{"formula": "BiTe2S", "sg": "Cmcm", "xc": "r2SCAN+rVV10", "spin polarization of the current (negative for minority spin) [%]": 0.00, "r.m.s. velocity on the Fermi surface [10⁵ m/s]": 11.61, "smallest principal value of the plasma frequency tensor [eV]": 0.68, "bulk resistivity times mean free path, ρ0λ [10⁻¹⁶ Ω m²]": 18.2, "ρλ along the best axis [10⁻¹⁶ Ω m²]": 11.4, "Drude plasma frequency for E ∥ a [eV]": 7.06}
{"formula": "Y3GaN2", "sg": "P63/mmc", "xc": "DFT (r2SCAN)", "spin polarization of the current (negative for minority spin) [%]": 0.00, "smallest principal value of the plasma frequency tensor [eV]": 1.14, "largest plasma energy ħω_p along any direction [eV]": 4.44, "bulk resistivity times mean free path, ρ0λ [10⁻¹⁶ Ω m²]": 19.9, "ρλ along the best axis [10⁻¹⁶ Ω m²]": 13.9, "ρλ figure of merit along the least favorable axis [10⁻¹⁶ Ω m²]": 151.9}
{"formula": "Cu4CdSn", "sg": "P63mc", "xc": "DFT (r2SCAN)", "spin polarization of the current (negative for minority spin) [%]": 0.00, "smallest principal value of the plasma frequency tensor [eV]": 4.94, "largest plasma energy ħω_p along any direction [eV]": 6.10, "bulk resistivity times mean free path, ρ0λ [10⁻¹⁶ Ω m²]": 15.6, "ρλ along the best axis [10⁻¹⁶ Ω m²]": 12.1, "ρλ figure of merit along the least favorable axis [10⁻¹⁶ Ω m²]": 18.3}
{"formula": "Ba2YCu", "sg": "Cmcm", "xc": "DFT (r2SCAN)", "spin polarization of the current (negative for minority spin) [%]": 0.00, "smallest principal value of the plasma frequency tensor [eV]": 0.61, "largest plasma energy ħω_p along any direction [eV]": 2.03, "bulk resistivity times mean free path, ρ0λ [10⁻¹⁶ Ω m²]": 44.7, "ρλ along the best axis [10⁻¹⁶ Ω m²]": 29.6, "ρλ figure of merit along the least favorable axis [10⁻¹⁶ Ω m²]": 268.4}
{"formula": "Cu3ZnGa3", "sg": "R-3m", "xc": "DFT (r2SCAN)", "spin polarization of the current (negative for minority spin) [%]": 0.00, "smallest principal value of the plasma frequency tensor [eV]": 5.86, "largest plasma energy ħω_p along any direction [eV]": 6.72, "bulk resistivity times mean free path, ρ0λ [10⁻¹⁶ Ω m²]": 12.1, "ρλ along the best axis [10⁻¹⁶ Ω m²]": 11.4, "ρλ figure of merit along the least favorable axis [10⁻¹⁶ Ω m²]": 13.7}
{"formula": "K2NiZn6", "sg": "P321", "xc": "DFT (r2SCAN)", "spin polarization of the current (negative for minority spin) [%]": 0.00, "largest plasma energy ħω_p along any direction [eV]": 4.83, "bulk resistivity times mean free path, ρ0λ [10⁻¹⁶ Ω m²]": 21.2, "ρλ along the best axis [10⁻¹⁶ Ω m²]": 14.5, "r.m.s. velocity on the Fermi surface [10⁵ m/s]": 6.20}
{"formula": "Sr2AuTe", "sg": "R-3m", "xc": "r2SCAN+rVV10", "spin polarization of the current (negative for minority spin) [%]": 0.00, "r.m.s. velocity on the Fermi surface [10⁵ m/s]": 4.11, "smallest principal value of the plasma frequency tensor [eV]": 2.12, "bulk resistivity times mean free path, ρ0λ [10⁻¹⁶ Ω m²]": 32.6, "ρλ along the best axis [10⁻¹⁶ Ω m²]": 28.0, "ρλ figure of merit along the least favorable axis [10⁻¹⁶ Ω m²]": 48.7}
{"formula": "Te3Se", "sg": "C2/m", "xc": "r2SCAN+rVV10", "spin polarization of the current (negative for minority spin) [%]": 0.00, "r.m.s. velocity on the Fermi surface [10⁵ m/s]": 13.30, "smallest principal value of the plasma frequency tensor [eV]": 6.11, "bulk resistivity times mean free path, ρ0λ [10⁻¹⁶ Ω m²]": 8.4, "ρλ along the best axis [10⁻¹⁶ Ω m²]": 6.9, "ρλ figure of merit along the least favorable axis [10⁻¹⁶ Ω m²]": 14.6}
{"formula": "HfSiTe", "sg": "P4/nmm", "xc": "r2SCAN+rVV10", "spin polarization of the current (negative for minority spin) [%]": 0.00, "r.m.s. velocity on the Fermi surface [10⁵ m/s]": 7.64, "smallest principal value of the plasma frequency tensor [eV]": 1.25, "bulk resistivity times mean free path, ρ0λ [10⁻¹⁶ Ω m²]": 29.4, "ρλ along the best axis [10⁻¹⁶ Ω m²]": 20.9, "ρλ figure of merit along the least favorable axis [10⁻¹⁶ Ω m²]": 159.2}
{"formula": "MgAu4Zn3", "sg": "Im-3m", "xc": "DFT (r2SCAN)", "spin polarization of the current (negative for minority spin) [%]": 0.00, "smallest principal value of the plasma frequency tensor [eV]": 8.84, "largest plasma energy ħω_p along any direction [eV]": 8.84, "bulk resistivity times mean free path, ρ0λ [10⁻¹⁶ Ω m²]": 9.3, "ρλ along the best axis [10⁻¹⁶ Ω m²]": 9.3, "ρλ figure of merit along the least favorable axis [10⁻¹⁶ Ω m²]": 9.3}
{"formula": "Pt2Au4Zn", "sg": "I4/mmm", "xc": "DFT (r2SCAN)", "spin polarization of the current (negative for minority spin) [%]": 0.00, "smallest principal value of the plasma frequency tensor [eV]": 7.50, "largest plasma energy ħω_p along any direction [eV]": 7.86, "bulk resistivity times mean free path, ρ0λ [10⁻¹⁶ Ω m²]": 9.6, "ρλ along the best axis [10⁻¹⁶ Ω m²]": 9.3, "ρλ figure of merit along the least favorable axis [10⁻¹⁶ Ω m²]": 10.0}
{"formula": "YZr3S6", "sg": "C2/m", "xc": "r2SCAN+rVV10", "spin polarization of the current (negative for minority spin) [%]": 0.00, "r.m.s. velocity on the Fermi surface [10⁵ m/s]": 5.37, "smallest principal value of the plasma frequency tensor [eV]": 2.43, "bulk resistivity times mean free path, ρ0λ [10⁻¹⁶ Ω m²]": 17.2, "ρλ along the best axis [10⁻¹⁶ Ω m²]": 12.7, "ρλ figure of merit along the least favorable axis [10⁻¹⁶ Ω m²]": 43.3}